Calculations on CaCu5-type lanthanum pentanickel in P6/mmm (biaxially strained by +1.6% in the (0001) plane) with r2SCAN yield a total magnetic moment per atom of 0.29 μ_B/atom.
Calculations on CaMn4O8 in R-3m (-0.5% biaxial strain in the (0001) plane) with PBE yield a total magnetic moment per atom of 0.77 μ_B/atom.
Calculations on CsCl-type CoSi in Pm-3m with PBEsol yield a total magnetic moment per atom of 0.25 μ_B/atom.
With PBE, we obtain for NaCoF4 in Cmmm a total magnetic moment per atom of 0.67 μ_B/atom.
With PBE, we obtain for MoFe2Al in Fm-3m a total magnetic moment per atom of 0.20 μ_B/atom.
With PBE+U, we obtain for CuFe2Sb2O8 in P-1 a total magnetic moment per atom of 0.00 μ_B/atom.
With PBEsol, we obtain for Cu2CdMnCl6 in R3 a total magnetic moment per atom of 0.50 μ_B/atom.
Calculations on diiron silicide in P63/mmc (constrained to the Fe2Ge lattice) with LDA yield a total magnetic moment per atom of 1.28 μ_B/atom.
Calculations on Mn2SeTe in R-3m with PBE yield a total magnetic moment per atom of 0.00 μ_B/atom.
Calculations on Zr2VN in P63/mmc with RPBE yield a total magnetic moment per atom of 0.37 μ_B/atom.
Calculations on Na4FeO3 in Cc (opposite spins on successive (001) layers) with PBEsol yield a total magnetic moment per atom of 0.00 μ_B/atom.
Calculations on Ni2MnTl in Fm-3m with r2SCAN yield a total magnetic moment per atom of 1.23 μ_B/atom.
Calculations on Fe5Co2Pt2Ni in P4/mmm with PBEsol yield a total magnetic moment per atom of 1.82 μ_B/atom.
With PW91, we obtain for RbScCuN2 in P-4m2 (+3.6% [100]/[001] shear strain) a total magnetic moment per atom of 0.00 μ_B/atom.
Calculations on Ag2Ti7Mn2O19 in C2/m with r2SCAN yield a total magnetic moment per atom of 0.20 μ_B/atom.
Calculations on NiSb2VO6 in P21/c with r2SCAN yield a total magnetic moment per atom of 0.30 μ_B/atom.